Computed values

Task: estimate the ωB97X-D3(BJ) result for the gas-phase formation of NbHBr4 and SiHBrCl2 from NbBr5 and SiH2Cl2 via ligand exchange.
Answer: Nb–H internuclear separation for the new bond in the first-listed product 1.69 Å, Mayer bond order between the newly bonded Nb and H atoms in the first product 0.94, Hirshfeld charge of Nb in the first product 0.59 e, length of the newly formed Si–Br bond in the second product 2.19 Å, MBO(Si–Br) for the new bond in the second product 1.21 and charge on the silicon centre in the second product by Hirshfeld partitioning 0.33 e

Q: What does ωB97X-D3(BJ) give for the gas-phase formation of NbHI4 and SiHCl2I from NbI5 and SiH2Cl2 via ligand exchange?
A: The Nb–H internuclear separation for the new bond in the first-listed product is 1.69 Å, the Mayer bond order between the newly bonded Nb and H atoms in the first product is 0.92, the Hirshfeld charge of Nb in the first product is 0.45 e, the length of the newly formed Si–I bond in the second product is 2.40 Å, the MBO(Si–I) for the new bond in the second product is 1.21 and the charge on the silicon centre in the second product by Hirshfeld partitioning is 0.30 e.